| Compound | Space group | System | experiment | Method | Heat of formation [eV atom⁻¹] |
|---|---|---|---|---|---|
| Ba7SrTi8O24 | I4mm | - | - | r²SCAN | -3.41 |
| 1T-TaS2 | P-3m1 | - | TaS2 (phase not stated): formation enthalpy -84.6 kcal/mol (298 K) | r2SCAN+D4 | -1.19 |
| Ca12Fe8Zr8GeSi3O48 | I-4 | - | - | r2SCAN+U | -3.08 |
| tetragonal K2TcBr4Cl2 | No. 139 | - | - | r2SCAN+rVV10 | -1.41 |
| orthorhombic BaCaAl4O8 | No. 44 | - | - | HSE | -3.17 |
| rhombohedral Sc8Ti9RhB36 | No. 166 | - | - | GGA-PBEsol | -0.97 |
| orthorhombic Ba2GeSe | No. 63 | - | - | r²SCAN | -1.52 |
| cubic MnGe53 | No. 216 | - | - | r²SCAN | 0.02 |
| tetragonal BaAu3Si | No. 107 | - | - | r²SCAN | -0.58 |
| orthorhombic K2ZnSe2 | No. 72 | - | - | r²SCAN | -1.23 |
| rhombohedral Ni2Te4I | No. 166 | - | - | r2SCAN+rVV10 | -0.23 |
| Zn16VW7O32 | C2 | - | - | r2SCANh | -1.75 |
| wurtz-kesterite Li2ZnSnS4 | - | - | - | r2SCAN+rVV10 | -1.05 |
| chalcopyrite CdGeP2 | I-42d | no spin | CdGeP2 (I-42d): formation enthalpy -97.2 kJ/mol | r2SCANh | -0.18 |
| trigonal CaYNi2Ge2 | No. 164 | - | - | GGA-PBEsol | -0.66 |
| CaSb2Te4 | R-3m | - | - | r²SCAN | -0.60 |